With PBE0-D3(BJ)/SMD//B3LYP-D4, we obtain for the reaction Si(OH)3-SiH2BH3⁻ + HF2⁻ in water that cleaves the Si-Si bond (cluster model of B-doped silicon) (3 additional explicit water molecules, 1 M etchant, associative mechanism) (remark: this method missed its lab check; continuum solvation is poor at so high a charge) a ΔG(separated reactants → reactant complex) at 25 °C of 12.5 kJ/mol, a ΔG of TS1 for Si-F bond formation at 25 °C with respect to the separate reactants of 66.6 kJ/mol, a ΔG(INT) vs. separated reactants (adduct, 25 °C) of 56.0 kJ/mol, a free energy of the second transition state (Si–Si bond breaking with hydrogen transfer) with respect to the isolated reactants at 25 °C of 122.9 kJ/mol and a ΔG(separated reactants → product complex) at 25 °C of -99.2 kJ/mol.
Calculations on the aqueous cleavage of the Si-N bond of Si(CH3)3-NHSiH3 (a cluster model of SiCN) by H2PO4⁻ (3 further explicit waters, etchant at 1 mol/L, direct path with no adduct) with r2SCAN-D4/SMD//B3LYP-D4 (remark: this method missed its lab check) yield a ΔG(separated reactants → reactant complex) at 25 °C of 14.6 kJ/mol, a Gibbs energy at 25 °C of the activated complex (forming Si···O, breaking Si···N) minus that of the isolated reactants of 85.0 kJ/mol and a ΔG(separated reactants → product complex) at 25 °C of -30.6 kJ/mol.